Simulation summary

LAK + Boltzmann transport with a constant mean free path predicts that Ge1 Os1 Ti1 (#46) (after r2SCAN structural relaxation, unit cell with c < a < b) (remark: not checked against measurements) has a three-axis average of the transverse orbital MR at a field-mean free path product of 100 T nm of 1.8 %, a three-axis average of the transverse orbital MR at a field-mean free path product of 1000 T nm of 59 %, a longitudinal orbital MR (three-axis average, field × mean free path = 100 T nm) of 0.44 % and a longitudinal orbital MR (three-axis average, field × mean free path = 1000 T nm) of 9.7 %.